Computed values

Task: estimate the rev-vdW-DF2 result for SiHCl3 adsorbed on the Ru(0001)(2×2)-O surface with O in hcp hollows at 1/4 ML (coverage 0.99 per nm², reacted: split into SiCl2 (on O and Ru), H (on Ru) and Cl (on Ru), 1 Si-H and 1 Si-Cl bonds opened).
Answer: minimum Si-Ru distance between adsorbate Si and surface Ru 2.39 Å